aqueous cleavage of the Si-O bond of Si(CH3)2-O in the ring Si(CH3)2O(SiH2O)2 (a cluster model of a low-k organosilicate) by water, 3 further explicit waters, in pure water, direct path with no adduct
functional: ωB97M-V/C-PCM//B3LYP-D4
remark: this method missed its lab check
ΔG‡(25 °C, largest rise from reactants or any earlier minimum): 142.5 kJ mol⁻¹
log10(k_Eyring/s⁻¹) per bond at 25 °C in pure water: -12.2